r²SCAN run on NiPtZn2 in Pmmm finished: volume = 13 Å³/atom